Simulation summary

* h-BN, under biaxial strain of +1.2% in the (0001) plane: vdW-DF-cx (remark: doubtful) directional harmonic mean hole mass ⟨1/mh*⟩⁻¹ 0.899 mₑ
* orthorhombic ZrTi₃O₈ (space group Cmmm, no. 65), shear strain of +1.5% between the [100] and [010] directions: GFN1-xTB (tight binding) directional harmonic mean hole mass ⟨1/mh*⟩⁻¹ 0.903 mₑ, elastic strain energy 0.263 meV/atom, shearing stress (τ) 0.589 GPa
* rhombohedral In₂GaAlO₆ (space group R3, no. 146): LDA directional harmonic mean hole mass ⟨1/mh*⟩⁻¹ 1.905 mₑ
* orthorhombic VTaO₄ (space group Cmc2₁, no. 36): r²SCAN (remark: not the ground state; doubtful) directional harmonic mean hole mass ⟨1/mh*⟩⁻¹ 6.068 mₑ
* monoclinic Li₂As₃ (space group C2/m, no. 12): LDA directional harmonic mean hole mass ⟨1/mh*⟩⁻¹ 0.481 mₑ
* rhombohedral Li₂TiWF₁₂ (space group R-3m, no. 166), under biaxial strain of +1.5% in the (0001) plane: PBE+D3(BJ) (remark: doubtful) directional harmonic mean hole mass ⟨1/mh*⟩⁻¹ 6.438 mₑ
* orthorhombic HfZr₃O₈ (space group Pmm2, no. 25), under biaxial strain of +1.6% in the (100) plane: GGA-PBEsol directional harmonic mean hole mass ⟨1/mh*⟩⁻¹ 1.210 mₑ, elastic strain energy 4.662 meV/atom, mean in-plane stress (negative in compression) 4.361 GPa
* CaPbZrTiO6 (space group Pm), +2% biaxial strain in the (010) plane: GGA-PBEsol (remark: doubtful) directional harmonic mean hole mass ⟨1/mh*⟩⁻¹ 1.828 mₑ
* AlB2N3 (space group Cmcm): GLLB-SC (remark: doubtful) directional harmonic mean hole mass ⟨1/mh*⟩⁻¹ 1.217 mₑ
* tetragonal BaO₂ (space group I4/mmm, no. 139), uniaxial strain ∥ [100]: +1%: GLLB-SC (remark: doubtful) directional harmonic mean hole mass ⟨1/mh*⟩⁻¹ 4.317 mₑ
* monoclinic Ge₄SSe₂Te (space group Pm, no. 6), uniaxial strain ∥ [010]: -0.5%: rev-vdW-DF2 directional harmonic mean hole mass ⟨1/mh*⟩⁻¹ 0.827 mₑ, elastic strain energy 0.096 meV/atom, stress along the uniaxial loading direction (positive for tension) -0.253 GPa
* monoclinic PbSO₃ (space group P2₁/m, no. 11), under biaxial strain of +0.75% in the (010) plane: GGA-PBEsol directional harmonic mean hole mass ⟨1/mh*⟩⁻¹ 2.835 mₑ, elastic strain energy 0.358 meV/atom, mean in-plane stress (negative in compression) 0.832 GPa
* tetragonal Ca₂HfZrO₆ (space group P4/mmm, no. 123): LDA (remark: doubtful) directional harmonic mean hole mass ⟨1/mh*⟩⁻¹ 1.228 mₑ
* Sr2HfPbO6 (space group Fm-3m), at 1.5 GPa: optB88-vdW directional harmonic mean hole mass ⟨1/mh*⟩⁻¹ 1.285 mₑ
* PbSnO2, sheet, +1.6% biaxial strain in its plane: WC directional harmonic mean hole mass ⟨1/mh*⟩⁻¹ 2.761 mₑ, elastic strain energy 3.635 meV/atom, average in-plane stress (tensile positive) 0.915 N/m
* orthorhombic perovskite SrSnO₃ (space group Pnma, no. 62): PBE+D3 directional harmonic mean hole mass ⟨1/mh*⟩⁻¹ 2.215 mₑ
* tetragonal BaCaTi₂O₆ (space group P4/mmm, no. 123), at 4 GPa: r²SCAN (remark: doubtful) directional harmonic mean hole mass ⟨1/mh*⟩⁻¹ 1.199 mₑ
* monoclinic MgHg₃Ge₂Se₈ (space group C2, no. 5), under biaxial strain of -0.8% in the (001) plane: r²SCAN directional harmonic mean hole mass ⟨1/mh*⟩⁻¹ 0.787 mₑ
* AuBr (space group P42/ncm), +2.4% biaxial strain in the (001) plane: LDA directional harmonic mean hole mass ⟨1/mh*⟩⁻¹ 0.629 mₑ
* rhombohedral HfZrO₄ (space group R-3m, no. 166), at 4.5 GPa: AM05 directional harmonic mean hole mass ⟨1/mh*⟩⁻¹ 0.700 mₑ
* rhombohedral Sc₂LaAlO₆ (space group R3, no. 146): GGA-PBE (remark: doubtful) directional harmonic mean hole mass ⟨1/mh*⟩⁻¹ 2.250 mₑ
* rhombohedral Li₂Co₃NbO₈ (space group R-3m, no. 166), uniaxial strain ∥ [1-100]: -3%: LDA (remark: doubtful) directional harmonic mean hole mass ⟨1/mh*⟩⁻¹ 2.432 mₑ
* hexagonal Be₂LuN₂Cl (space group P-6m2, no. 187): RPBE (remark: doubtful) directional harmonic mean hole mass ⟨1/mh*⟩⁻¹ 1.141 mₑ
* MnNiP2S6 (space group C2): rev-vdW-DF2 (remark: doubtful: the gap is so narrow that the bands may be inverted) directional harmonic mean hole mass ⟨1/mh*⟩⁻¹ 0.741 mₑ